{"compound": "BeHgZn2Se4", "space_group": "R3m", "system": "+1% uniaxial strain along [0001]", "method": "PBEsol", "remark": "doubtful: the gap is so narrow that the bands may be inverted", "mh* (harmonic average over directions) [m_0]": 0.165}